Computed values

formula  system  functional  effective coordination number of Ge  mean bond length of Ge [Å]  effective coordination number of Zr  mean bond length of Zr [Å]  effective coordination number of Ce  mean bond length of Ce [Å]
ZrO$_{2}$:(Ge,Ce) in the polar Pca2₁ phase, on 3.12% and 3.12% of cation sites respectively  stress-free, Zr$_{30}$GeCeO$_{64}$ SQS supercell, one configuration  r²SCAN+rVV10  5.7  1.934  6.6  2.143  6.7  2.261